The neutral V_Ag defect (next to 6 Ag, 6 Ca and 2 Sr) in SrCa5Ag6 in No. 10 (24-atom cell, from the pure elements) was studied in PET-MAD-S 1.6 (machine-learned potential), where its energy of formation equals 0.7 eV.
A neutral Nb-on-Ta antisite in Ta6Nb in R-3 (35-atom cell) was studied in r²SCAN+SOC, where its density of states within about 0.4 eV of the Fermi energy equals 1.318 states/eV per atom.
BaSr3Si6 in Amm2 was studied in PET-OMat-S (machine-learned potential), where its average volume per atom equals 26 Å³/atom.
Pt in Fm-3m was studied in DFT-PBEsol, where its density of states within about 0.4 eV of the Fermi energy equals 1.520 states/eV per atom, its VRH shear modulus G equals 66.06 GPa, its E_VRH equals 184.2 GPa, its stiffness matrix element C11 equals 360.3 GPa, its stiffness matrix element C12 equals 254.8 GPa and its stiffness matrix element C44 equals 76.83 GPa. When it is measured, the shear modulus is 61 GPa (polycrystal, 291 K, pure, cast), the Young's modulus is 170 GPa (polycrystal, wire), the C11 is 346.7 GPa (cubic, single crystal), the C12 is 250.7 GPa (single crystal, 300 K) and the C44 is 76.5 GPa (fcc).